Si(100)(2×1) saturated with one NH₂/H pair per dimer (all NH₂ on one side of the row), MoCl5 adsorbed on a full inhibitor layer of butanethiol (bound by BuSH + NH2* → C4H9S* + NH3; 3.4 per nm²), 1.18 nm² of surface per supercell
functional: r2SCAN+rVV10
remark: not checked against measurements
molecular E_ads, negative for exothermic adsorption: -0.66 eV

Cu (111), bare, tetrakis(dimethylamido)hafnium adsorbed on a full inhibitor layer of isopropanol (bound by iPrOH → C3H7O* + ½ H2; 3.4 per nm²), 1.48 nm² of surface per supercell
functional: optB88-vdW//r2SCAN+rVV10
remark: not checked against measurements
molecular E_ads, negative for exothermic adsorption: -0.83 eV

Mo (110), bare, MoF6 adsorbed on a full inhibitor layer of butanal (bound by butanal → C4H7O* + ½ H2; 5.9 per nm²), 1.54 nm² of surface per supercell
functional: r2SCAN+rVV10
remark: not checked against measurements; the adsorbed precursor is ionized, so this holds only at about one per cell
molecular E_ads, negative for exothermic adsorption: -1.69 eV

Co(0001), with a full layer of H in fcc hollows, tricarbonyl(trimethylenemethane)ruthenium adsorbed, 0.84 nm² cell
functional: r2SCAN+rVV10
remark: not checked against measurements
molecular E_ads, negative for exothermic adsorption: -0.51 eV

amorphous HfO₂ with 6.7×10¹⁴ OH/cm², (cyclopentadienyl)tris(dimethylamido)hafnium adsorbed on a full inhibitor layer of 1-hexyne (bound by BuCCH + OH* → C6H9* + H2O; 5.0 per nm²), 1.19 nm² of surface per supercell
functional: r2SCAN+rVV10
remark: not checked against measurements; one patch of a glass that a learned potential made
molecular E_ads, negative for exothermic adsorption: -0.82 eV

bare TiN(100), RuO4 adsorbed on a full inhibitor layer of hexanethiol (bound by HexSH → C6H13S* + ½ H2; 5.6 per nm²), 1.78 nm² cell
functional: r2SCAN+rVV10
remark: not checked against measurements
molecular E_ads, negative for exothermic adsorption: -0.57 eV

hydroxylated (-111) surface of monoclinic ZrO₂, with 4.5 bridging OH groups per nm², tricarbonyl(cycloheptatriene)molybdenum adsorbed, 1.33 nm² of surface per supercell
functional: HSE06-D3(BJ)//r2SCAN+rVV10
remark: not checked against measurements; a lower, reacted state exists; includes a rearrangement of the surface
molecular E_ads, negative for exothermic adsorption: -1.22 eV

Ru (0001), bare, tricarbonyl(trimethylenemethane)ruthenium adsorbed on a full inhibitor layer of (dimethylamino)dimethyl(3,3,3-trifluoropropyl)silane (bound by SiMe2(C2H4CF3)(NMe2) → SiC7H15NF3* + ½ H2; 1.9 per nm²), less one molecule per cell,, 1.57 nm² of surface per supercell
functional: rev-vdW-DF2//r2SCAN+rVV10
remark: not checked against measurements
molecular E_ads, negative for exothermic adsorption: -0.96 eV

amorphous SiO₂ with 4.1×10¹⁴ OH/cm², TiI4 adsorbed on a full inhibitor layer of (dimethylamino)trimethylsilane (bound by SiMe3(NMe2) + H* → SiC3H9* + C2H7N; 2.8 per nm²), 1.45 nm² of surface per supercell
functional: HSE06-D3(BJ)//r2SCAN+rVV10
remark: not checked against measurements; one patch of a glass that a learned potential made; the slab has a lower form
molecular E_ads, negative for exothermic adsorption: -0.70 eV

wurtzite CoO(0001) with 5.7 bridging OH per nm² (a model of native cobalt oxide), bis(ethylcyclopentadienyl)ruthenium adsorbed on a full inhibitor layer of butylphosphonic acid (bound by BuPO3H2 → PC4H10O3* + H*; 2.8 per nm²), less one molecule per cell,, 1.40 nm² of surface per supercell
functional: HSE06-D3(BJ)//r2SCAN+rVV10
remark: not checked against measurements
molecular E_ads, negative for exothermic adsorption: -1.13 eV

amorphous Si3N4 with 4.3 NH2 and 4.3 NH per nm², carrying the product of CoCp(CO)2 → Co(C5H5)(CO)* + CO, H2 adsorbed, 1.16 nm² cell
functional: optB88-vdW//r2SCAN+rVV10
remark: not checked against measurements; one patch of a glass that a learned potential made; the precursor's own reaction is doubtful; the slab has a lower form
molecular E_ads, negative for exothermic adsorption: -0.12 eV

Ir (111), bare, HfCl4 adsorbed on a full inhibitor layer of butanethiol (bound by BuSH → C4H9S* + ½ H2; 5.7 per nm²), 1.59 nm² of surface per supercell
functional: optB88-vdW//r2SCAN+rVV10
remark: not checked against measurements
molecular E_ads, negative for exothermic adsorption: -0.39 eV

W (110), bare, tricarbonyl(cycloheptatriene)molybdenum adsorbed on a full inhibitor layer of butanethiol (bound by BuSH → C4H9S* + ½ H2; 6.1 per nm²), less one molecule per cell,, 1.48 nm² of surface per supercell
functional: r2SCAN+rVV10
remark: not checked against measurements; it binds more strongly between the inhibitors; the reference layer relaxed to a lower form
molecular E_ads, negative for exothermic adsorption: -0.74 eV

Si₀.₅Ge₀.₅(100)-(2×1) with the dangling bond of each dimer atom saturated by one H, MoF6 adsorbed, 1.22 nm² of surface per supercell
functional: r2SCAN+rVV10
remark: not checked against measurements; an electron probably moves on adsorption; one random arrangement of the alloy
molecular E_ads, negative for exothermic adsorption: -0.61 eV

Ge(100)-(2×1):H with one H per dimer atom, MoCl5 adsorbed, 1.28 nm² of surface per supercell
functional: r2SCAN+rVV10
remark: not checked against measurements; an electron probably moves on adsorption
molecular E_ads, negative for exothermic adsorption: -0.92 eV

bare tetragonal W2N(001), of the β-Mo2N type, Mo(CO)6 adsorbed, 1.46 nm² cell
functional: rev-vdW-DF2//r2SCAN+rVV10
remark: not checked against measurements; a lower, reacted state exists; its electronic state is in doubt; the slab has a lower form
molecular E_ads, negative for exothermic adsorption: -3.68 eV

bare (001) face of TiSi₂ in the C54 structure (Strukturbericht notation), MoCl5 adsorbed on a full inhibitor layer of ethanol (bound by EtOH → C2H5O* + H*; 5.1 per nm²), less one molecule per cell,, 1.57 nm² of surface per supercell
functional: optB88-vdW//r2SCAN+rVV10
remark: not checked against measurements; the slab has a lower form
molecular E_ads, negative for exothermic adsorption: -2.50 eV

model Ru native oxide: disordered RuO₂ overlayer on Ru(0001), 3.8 OH per nm², bis(ethylcyclopentadienyl)ruthenium adsorbed on a full inhibitor layer of pyridine (bound by pyridine → pyridine*; 1.9 per nm²), less one molecule per cell,, 1.57 nm² of surface per supercell
functional: rev-vdW-DF2//r2SCAN+rVV10
remark: not checked against measurements; its electronic state is in doubt; one patch of a glass that a learned potential made
molecular E_ads, negative for exothermic adsorption: -1.23 eV

Cu2O(100) with 5.6 bridging OH per nm² (a model of copper's native oxide), tetrakis(dimethylamido)hafnium adsorbed on a full inhibitor layer of acetylacetone (enol) (bound by Hacac + OH* → C5H7O2* + H2O; 2.8 per nm²), less one molecule per cell,, 1.43 nm² cell
functional: HSE06-D3(BJ)//r2SCAN+rVV10
remark: not checked against measurements
molecular E_ads, negative for exothermic adsorption: -1.16 eV

Ta (110), bare, tetrakis(dimethylamido)hafnium adsorbed, 1.23 nm² of surface per supercell
functional: r2SCAN+rVV10
molecular E_ads, negative for exothermic adsorption: -3.52 eV

a-MoO₃ surface (4.1 OH nm⁻²) representing the native oxide of molybdenum, bis(ethylcyclopentadienyl)ruthenium adsorbed on a full inhibitor layer of aniline (bound by aniline + OH* → C6H6N* + H2O; 2.7 per nm²), less one molecule per cell,, 1.46 nm² of surface per supercell
functional: optB88-vdW//r2SCAN+rVV10
remark: not checked against measurements; one patch of a glass that a learned potential made
molecular E_ads, negative for exothermic adsorption: -1.25 eV

bare cubic-phase TaN(100) with a distortion, trimethoxy(propyl)silane adsorbed, 1.54 nm² of surface per supercell
functional: r2SCAN+rVV10
remark: not checked against measurements; a structure isn't fully relaxed; the ideal slab's distortion is peculiar to this cell
molecular E_ads, negative for exothermic adsorption: -3.26 eV

4H-SiC(0001), with one OH on each top Si atom, tetrakis(ethylmethylamido)hafnium adsorbed, 1.80 nm² cell
functional: rev-vdW-DF2//r2SCAN+rVV10
remark: not checked against measurements; on the hexagonally stacked one of this polytype's two terraces
molecular E_ads, negative for exothermic adsorption: -0.68 eV

a-Al₂O₃ (F coverage: 7.2 nm⁻²), bis(ethylcyclopentadienyl)ruthenium adsorbed, 1.11 nm² of surface per supercell
functional: r2SCAN+rVV10
remark: not checked against measurements; one patch of a glass that a learned potential made; the slab has a lower form
molecular E_ads, negative for exothermic adsorption: -1.27 eV